Simulation summary

1. CsTlI2 [P-3m1], (10-10) surface, 18.0 Å film: PBEsol EA 2.8 eV
2. WMoTe4 [Pmn21], sheet, 1 layer: r2SCAN+D3(BJ) density of states within about 0.2 eV of the Fermi energy 0.136 states/eV per atom
3. VFeB₂ [Amm2, No. 38]: SevenNet-0 (machine-learned potential) (remark: doubtful: it relaxed to a cell whose proportions differ from the given one's by over 8%; without LO-TO splitting) top zone-centre optical mode 672 1/cm
4. HfTiN2 [P-6m2], (11-20) surface, 7.6 Å film: PBEsol density of states within about 0.2 eV of the Fermi energy 0.613 states/eV per atom
5. HfZrGe2O8 [I-4m2], Sb substituting for Ge (site 1 of 2), 1 in 6: LDA (remark: doubtful: it includes the strain energy of another functional's geometry) substitution energy 3.4 eV
6. Rb₂Cu₂Cl₃Br₃ [Cm, No. 8]: PET-OMat-S (machine-learned potential) mean atomic volume 29 Å³ per atom
7. AlBNP [P-6m2, No. 187], B_P (q = 0), +1.5% biaxial strain in the (0001) plane of the ordered structure, 48-atom supercell, referenced to the pure elements: MACE-MPA-0 (machine-learned potential) (remark: doubtful: it includes the strain energy of another functional's geometry) energy of formation 1.7 eV
8. 2H-gold(10-10) surface, 20.2 Å thin film: PBE+D3(BJ) work function φ 5.2 eV; vs expt.: Au (Fm-3m): work function 5.1 eV (approximate)
9. YAl3P4 [Cm]: SCAN (remark: doubtful: it includes the strain energy of another functional's geometry) formation enthalpy -0.8 eV atom⁻¹
10. Cr₂TiS₄ [C2/m, No. 12]: AM05 density of states within about 0.2 eV of the Fermi energy 0.528 states/eV per atom, spin polarisation of the electronic states near the Fermi level 26.78 %, maximum spin magnetic moment on a single atom 2.591 μ_B
11. BN (boron nitride) [P-6m2, No. 187], atomically thin sheet, 2 layers thick: HSE06@PBE (remark: doubtful) EA 1.0 eV; vs expt.: BN (cubic, F-43m): electron affinity -0.3 eV
12. Bi₃Se₄ [R-3m, No. 166], Vac_Se (q = 0) (6-fold site), Bi-rich environment, 28 atoms per supercell: r2SCAN+D3(BJ) energy of formation -0.5 eV